At the DFT-PBEsol level, Mn migration along the fcc Cu Σ11 (113)[1-10] symmetric tilt GB (remark: the same calculation in r2SCAN missed its lab check) shows an energy barrier for migration along [1-10] of the pair formed by Mn on a Cu site and a Cu vacancy of 0.47 eV and an energy barrier for migration along [33-2] of the pair formed by Mn on a Cu site and a Cu vacancy of 0.98 eV.